Formula  Symmetry  System  experiment  Functional  Result
Ca8 O38 P1 Ta11  P2, #3  -  -  r2SCANh  volume 13.3 Å³/atom
C2 La1 Li1 N4  P2$_{1}$/m, #11  -  -  r2SCAN+rVV10  elongation of the equilibrium shape 1.04; flatness of the equilibrium shape 1.14; share of the equilibrium shape on its main form of face 34 %; mean surface energy of the equilibrium shape 0.70 J/m²; formation energy of a 5 nm particle -0.836 eV per atom; sphericity of the equilibrium shape 0.884
ordered Sr$_{0.8}$Ca$_{0.2}$O  R$\bar{3}$m, #166  -  -  r2SCAN  bulk modulus 97 GPa
Mg6 Ni1(21$\bar{1}$) surface  P$\bar{1}$, #2  nonmagnetic calculation  -  r2SCAN  surface energy 0.80 J/m2
Hf2 Ni7(011) surface  C2/m, #12  nonmagnetic calculation  -  r2SCAN  work function 4.26 eV
In1 Li1 O8 W2  C2/c, #15  -  -  HSE06  calculated least direct gap 4.73 eV
As1 Ni1 Rh1(210) surface  Pnma, #62  slab: large  -  BEEF-vdW, on RPBE's structures  adsorption energy of C by BEEF-vdW 2.40 eV; adsorption energy of CH3 by BEEF-vdW 0.74 eV; adsorption energy of C less that of CH3 by BEEF-vdW 1.67 eV
NbFeB  P-62m  (11-21) surface  -  RPBE  adsorption energy of H by RPBE -0.946 eV
TiCr3Ge2C2  P3m1  -  -  r2SCAN  volume 12.3 Å³/atom
ferroelectric orthorhombic HfO$_{2}$  -  -  -  G₀W₀@r2SCAN, before the exciton  calculated band gap by G0W0, before the exciton 6.52 eV
Mg1 Zr1  P4/mmm, #123  -  -  r2SCAN  net moment 0.00 μB/atom
B2 Hf1 Ta1(001) surface  Amm2, #38  sites: 2  -  RPA, on RPBE's structures  adsorption energy of F in the RPA -2.44 eV
Co1 Y3(010) surface  Pnma, #62  -  -  RPBE  adsorption energy of O by RPBE -3.28 eV; adsorption energy of C by RPBE 1.31 eV; adsorption energy of C less that of O by RPBE 4.585 eV
Ag15 Ti1  P4/mmm, #123  -  -  r2SCAN  volume 17.3 Å³/atom
Au1 Ga1(011) surface  Pnma, #62  -  -  RPBE  surface energy 0.44 J/m2
Li2Mn5F12  C2/m  -  -  r2SCAN+U  energy of formation -2.97 eV/atom
stannite Cu2HgSiTe4  I-42m  -  density 6.551 g/cm³ (stannite, 300 K, X-ray)  r2SCAN+rVV10  density 6.53 g/cm³; energy above competing phases 0 meV/atom; cohesive energy 3.11 eV/atom
Cu3 Si2 Sr1(001) surface  C2/m, #12  -  -  r2SCAN  work function 1.99 eV
Cd8 S1 Sb15 Si8  C2, #5  -  -  r2SCAN  density 5.17 g/cm³; energy above competing phases 110 meV/atom; cohesive energy 2.71 eV/atom; states at Fermi level 0.23 per eV per atom
NiAs-type PtSn(11$\bar{2}$0) surface  P6$_{3}$/mmc, #194  -  -  RPBE  work function 4.39 eV
chalcopyrite MgGeP$_{2}$  -  -  -  r2SCAN+rVV10  elongation of the equilibrium shape 1; flatness of the equilibrium shape 1.04; share of the equilibrium shape on its main form of face 42 %; mean surface energy of the equilibrium shape 0.97 J/m²; formation energy of a 5 nm particle -0.222 eV per atom; sphericity of the equilibrium shape 0.95
N1 Ni2 Si2 Sr1(101) surface  I4/mmm, #139  -  -  r2SCAN  adsorption energy of whole H2O in r2SCAN -0.95 eV
Fe1 Ge3 Y3  C2/m, #12  -  -  r2SCAN  energy of formation -0.81 eV/atom
barite-type PbSO$_{4}$  -  -  -  HSE06  calculated band gap 5.59 eV
α-Hf$_{2}$O(PO$_{4}$)$_{2}$  -  -  -  r2SCAN  bulk modulus 92 GPa
Cu1 Ga1 Hg2 S4(11$\bar{1}$) surface  Cm, #8  -  -  r2SCAN  surface energy 0.25 J/m2
Cu1 Pt5 Se8(100) surface  F$\bar{4}$3m, #216  -  -  r2SCAN  surface energy 0.62 J/m2
La15LuSi24O72  P1  -  -  r2SCAN  energy of formation -3.35 eV/atom
Al2 Cu2 S1 Se3  C2, #5  $\mathrm{Mn_{Al}}$  -  r2SCAN, against HSE06's band edges  defect's acceptor level, above the valence-band top 0.19 eV; defect's deepest level, from the nearer band edge 0.19 eV
C2 Hf1 Nb1(10$\bar{1}$4) surface  R$\bar{3}$m, #166  -  -  the study of adsorption in HSE06 (starting from r2SCAN's structures)  adsorption energy of O by HSE06 0.246 eV
orthorhombic perovskite CaIrO$_{3}$(010) surface  -  -  -  r2SCAN  adsorption energy of H by r2SCAN -0.85 eV; adsorption energy of CO by r2SCAN -2.122 eV; adsorption energy of H less that of CO by r2SCAN 1.27 eV
Al6 Co5 Mn1  Cmmm, #65  -  -  r2SCAN  volume 11.8 Å³/atom